First-principles data

anti-CdI2-type tantalum hemicarbide, [1$\bar{1}$00], [0001] shear strain component = +1.12% | r2SCAN | mean nearest-neighbor separation: 2.189 Å | min. Ta–1NN distance: 2.189 Å | maximum first-shell bond length around tantalum: 2.196 Å
LuCr2AlO6 (space group R3), on the lattice of ScCr2AlO6 | HSE06 | mean nearest-neighbor separation: 1.928 Å | average distance from the Lu site to its 6 nearest neighbors: 2.201 Å
VMoS2Te2 (space group R3m), on the lattice of WMoS2Te2 | r2SCAN+D3(BJ) | mean nearest-neighbor separation: 2.491 Å | average distance from the V site to its 6 nearest neighbors: 2.521 Å
TiSe2 (space group P63mc), +1.6% biaxial strain in the (0001) plane, other dimensions held | r2SCAN+D3(BJ) | mean nearest-neighbor separation: 2.560 Å | min. Ti–1NN distance: 2.558 Å | maximum first-shell bond length around titanium: 2.563 Å